{"formula": "Bi1 Ca1 O5 Ti1", "sg": "P2_1/c, no. 14", "xc": "r²SCAN", "states at the Fermi level [per eV per atom]": 0.15}
{"formula": "Cu5 Ga2 Pd1", "sg": "Pbam, no. 55", "xc": "r²SCAN", "mean Bader basin volume (Pd) [Å³]": 16.2, "mean Bader basin volume (Cu) [Å³]": 11.9, "mean Bader basin volume (Ga) [Å³]": 12.6}
{"formula": "Rb2BaFeO4", "sg": "I-4", "xc": "HSE", "sizes of the largest moments within atomic spheres (Fe) [μB]": 3.04, "sizes of the largest moments within atomic spheres (O) [μB]": 0.12}
{"formula": "La2RuCuZn", "sg": "P21/m", "case": "99Ru Mössbauer spectrum", "xc": "r²SCAN", "isomer shift against Ru metal (Ru) [mm/s]": 0.02, "quadrupole coupling (Ru) [mm/s]": -1.06, "field gradient Vzz (Ru) [×10²¹ V/m²]": -13.7, "field gradient's asymmetry (Ru)": 0.10}
{"formula": "Ba1 I1 In1 O6", "sg": "P312, no. 149", "xc": "r2SCAN + SOC", "r2SCAN gap with the coupling [eV]": 2.99}
{"formula": "Mn5 Mo1 V4", "sg": "P4/mmm, no. 123", "xc": "r²SCAN", "interband ε2 (0.5 eV)": 60, "interband ε2 (0.75 eV)": 38, "interband ε2 (1 eV)": 26, "interband ε2 (1.25 eV)": 26, "interband ε2 (1.5 eV)": 22, "interband ε2 (2 eV)": 18}
{"formula": "Al1 Ba2 Ga4 In3", "sg": "P-4m2, no. 115", "xc": "r²SCAN", "electrons per atom (filled shells, Ba 5p)": 5.9, "band centre from the Fermi level (filled shells, Ba 5p) [eV]": -13.99, "electrons per atom (filled shells, In 5s)": 1.1, "band centre from the Fermi level (filled shells, In 5s) [eV]": -6.02, "electrons per atom (filled shells, In 5p)": 2.2, "band centre from the Fermi level (filled shells, In 5p) [eV]": -3.27}
{"formula": "Cr6 Ge6 Sc1", "sg": "Amm2, no. 38", "xc": "r²SCAN", "elastic constant (C44) [GPa]": 83.2, "elastic constant (C55) [GPa]": 92.5, "elastic constant (C66) [GPa]": 88.7}
{"formula": "RbBrO4 (rubidium perbromate)", "sg": "Pnma, no. 62", "xc": "r²SCAN", "gap slope with pressure [meV/GPa]": 2.7, "calculated gap slope with log volume [eV]": -0.05, "calculated least direct gap slope with log volume [eV]": 0.00, "hydrostatic bulk modulus [GPa]": 17.4}
{"formula": "Ti4Pd5Al", "sg": "Pmmm", "xc": "r²SCAN", "electrons per atom (filled shells, Ti 3d)": 2.8, "band centre from the Fermi level (filled shells, Ti 3d) [eV]": -1.85, "electrons per atom (filled shells, Pd 4d)": 9.2, "band centre from the Fermi level (filled shells, Pd 4d) [eV]": -3.91, "electrons per atom (filled shells, Al 3p)": 2.3, "band centre from the Fermi level (filled shells, Al 3p) [eV]": -3.71}
{"formula": "Cu1 Rh4 Y5", "sg": "P4/mmm, no. 123", "xc": "r²SCAN", "bulk modulus [GPa]": 105}
{"formula": "Ga1 Pt1 Zr6", "sg": "Pm-3, no. 200", "xc": "r²SCAN", "interband ε2 (3 eV)": 11, "interband ε2 (5 eV)": 8.1}
{"formula": "Ir1 Mo1 Pt1 Ta1", "sg": "Pmmm, no. 47", "xc": "r²SCAN", "plasma frequency [eV]": 6.21, "rms Fermi velocity [×10⁵ m/s]": 7.30, "resistivity times mean free path [×10⁻¹⁶ Ω m²]": 9.69, "lowest plasma frequency [eV]": 6.00, "highest plasma frequency [eV]": 6.38, "resistivity times mean free path along best axis [×10⁻¹⁶ Ω m²]": 9.36}
{"formula": "Ca2Ir3ZnSi4", "sg": "P-4m2", "xc": "r²SCAN", "interband ε2 (0.5 eV)": 70, "interband ε2 (0.75 eV)": 63, "interband ε2 (1 eV)": 42, "interband ε2 (1.25 eV)": 36, "interband ε2 (1.5 eV)": 26, "interband ε2 (2 eV)": 12}
{"formula": "NaSrAg2Te4", "sg": "I4mm", "xc": "r2SCAN+rVV10", "electrons per atom (filled shells, Ag 4d)": 9.9, "band centre from the Fermi level (filled shells, Ag 4d) [eV]": -4.14, "electrons per atom (filled shells, Te 5s)": 1.9, "band centre from the Fermi level (filled shells, Te 5s) [eV]": -11.09, "electrons per atom (filled shells, Te 5p)": 4.7, "band centre from the Fermi level (filled shells, Te 5p) [eV]": -2.61}
{"formula": "Ge1 K2 O6 Po1", "sg": "R3, no. 146", "xc": "r²SCAN", "formation energy [eV per atom]": -1.45}